First-principles data

When Sr3BaSb2O in No. 107 is calculated with HSE06, the calculated band gap is 1.40 eV.

We ran N12-SX on the (010) surface plane of GaZnAgSe3 in No. 8 (6.0 Å film) and found that its calculated band gap is 2.45 eV.

When the (110) surface of Ta2MoFe in Fm-3m (6.6 Å film) is calculated with PBEsol (remark: doubtful), the calculated band gap is 0.00 eV.

When Mg8Au3Bi2 in Cmmm is calculated with HSE06, the calculated band gap is 0.00 eV.

We ran r2SCAN on the (100) surface plane of NiHfGe2 in No. 129 (9.5 Å film) and found that its calculated band gap is 0.00 eV.

We ran HSE06 on Al2GaAsSb2 in No. 119 and found that its calculated band gap is 1.08 eV.

When the (100) surface plane of VCaAs2O8 in No. 12 (12.0 Å film) is calculated with HSEsol, the calculated band gap is 0.00 eV.

We ran optB88-vdW on the (010) surface plane of Zr6Hf3N in No. 36 (8.4 Å film) and found that its calculated band gap is 0.00 eV.

We ran r2SCAN on In2Au3Pd3 in No. 47 and found that its calculated band gap is 0.00 eV.

We ran HSE06 on the (110) surface plane of BeCsCl3 in No. 12 (7.0 Å film) and found that its calculated band gap is 6.38 eV.

When the (001) surface plane of Nb3Ti2N5 in No. 12 (4.8 Å film) is calculated with HSE06, the calculated band gap is 0.00 eV.

We ran HSE06 on Zn2YGe2 in No. 63 and found that its calculated band gap is 0.00 eV.

When the (11-20) surface of MgYNi2Ga2 in P-3m1 (4.2 Å film) is calculated with PBEsol, the calculated band gap is 0.00 eV.

We ran HSE06 on the (100) surface plane of Ti2HfScSb2 in No. 107 (3.9 Å film) and found that its calculated band gap is 0.00 eV.

We ran HSE06 on the (010) surface plane of ordered Rb0.5K0.5C in No. 62 (11.4 Å film) and found that its calculated band gap is 3.58 eV.

We ran HSE06 on the (010) surface plane of Sc2Te3 in No. 11 (4.1 Å film) and found that its calculated band gap is 2.13 eV.

We ran HSE06 on the (001) surface plane of BaAs2P in No. 12 (9.0 Å film) and found that its calculated band gap is 0.49 eV.

We ran SOGGA on the (11-20) surface plane of Al3InN2P2 in No. 156 (8.8 Å film) and found that its calculated band gap is 0.47 eV.

We ran HISS on the (110) surface plane of AlNi2Mg in No. 225 (4.1 Å film) and found that its calculated band gap is 0.00 eV.

When the (001) surface of Y2HfO5 in Cmcm (5.4 Å film) is calculated with PBEsol, the calculated band gap is 2.57 eV.

When ZnAuPtPd in No. 139 is calculated with vdW-DF2, the calculated band gap is 0.00 eV.

When Rh4Ir5 in No. 139 is calculated with HSEsol, the calculated band gap is 0.00 eV.

We ran SOGGA on LaScNi2Ga2 in P-3m1 and found that its calculated band gap is 0.00 eV.

When a (110)-oriented slab of Ru3NbTi2 (about 9 Å thick ({110} on the underlying cubic axes), with Co for the outermost Ru) is calculated with HISS, the calculated band gap is 0.00 eV.

We ran HSE06 on the (11-20) surface plane of Cd2KCsSb2 in No. 164 (9.6 Å film) and found that its calculated band gap is 1.42 eV.

When CaBiS2Cl in C2/m is calculated with HSE06, the calculated band gap is 2.80 eV.

When the (001) surface plane of TaTlSe3 in No. 62 (14.7 Å film) is calculated with PBEsol, the calculated band gap is 0.19 eV.

We ran vdW-DF2 on TiVO4 in Pmma and found that its calculated band gap is 0.00 eV.

When Nb2TiZrGe2 in No. 42 is calculated with PBEsol, the calculated band gap is 0.00 eV.

We ran HSE06 on a (100)-oriented slab of CrP2 (about 7 Å thick, with W for the outermost Cr) and found that its calculated band gap is 0.00 eV.

When the (110) surface plane of ZnPdBaSb2 in No. 129 (9.5 Å film) is calculated with HSE06, the calculated band gap is 0.00 eV.

When the (100) surface plane of Rh2Ca2Sb in No. 15 (19.2 Å film) is calculated with PBEsol, the calculated band gap is 0.00 eV.